According to hybrid DFT (HSE06), Si on La's site next to a vacancy of O in hexagonal La2O3 (space group P-3m1) (charge +2, spin 1/2, on the O site with 6 La at a mean 2.73 Å, about Cs symmetry, nucleus: La with 7 O at 2.38 to 2.75 Å, 6.13 Å from the atom with the most spin) (remark: the isotropic part lacks core polarization) has a ¹³⁹La A-tensor principal component (smallest in magnitude) of 12.5 MHz, a ¹³⁹La A-tensor principal component (intermediate in magnitude) of 12.5 MHz and a largest-magnitude principal value of the HFC tensor A(¹³⁹La) of 13.2 MHz.

At the hybrid DFT (HSE06) level, the complex formed by a La dopant on an Al site and an O vacancy defect in alpha-Al₂O₃ (charge -1, spin 1/2, about C1 symmetry, nucleus: La with 9 O at 2.21 to 3.03 Å, part of the defect and with the most spin) (remark: hardly checked against measurements for such a metal; the orbital term is left out, and may be large; the isotropic part lacks core polarization) shows a ¹³⁹La A-tensor principal component (smallest in magnitude) of -15.8 MHz, a ¹³⁹La A-tensor principal component (intermediate in magnitude) of 41.4 MHz and a largest-magnitude principal value of the HFC tensor A(¹³⁹La) of -64.3 MHz.

At the hybrid DFT (HSE06) level, the complex formed by an Al dopant on a Hf site and a La dopant on a Hf site in baddeleyite-type HfO₂ (charge -1, spin 1/2, about C1 symmetry, nucleus: La with 8 O at 2.23 to 3.26 Å, part of the defect, 2.47 Å from the atom with the most spin) (remark: this charge is never the stable one; the isotropic part lacks core polarization) shows a ¹³⁹La A-tensor principal component (smallest in magnitude) of 65.3 MHz, a ¹³⁹La A-tensor principal component (intermediate in magnitude) of 65.8 MHz and a largest-magnitude principal value of the HFC tensor A(¹³⁹La) of 127 MHz.

At the hybrid DFT (HSE06) level, the complex formed by a La dopant on a Hf site and an O vacancy defect in hafnon (HfSiO₄) (charge -2, spin 1/2, about Cs symmetry, nucleus: La with 7 O at 2.32 to 2.62 Å, part of the defect, 3.41 Å from the atom with the most spin) (remark: hardly checked against measurements for such a metal; the isotropic part lacks core polarization) shows a ¹³⁹La A-tensor principal component (smallest in magnitude) of -18.4 MHz, a ¹³⁹La A-tensor principal component (intermediate in magnitude) of -33.0 MHz and a largest-magnitude principal value of the HFC tensor A(¹³⁹La) of -55.9 MHz.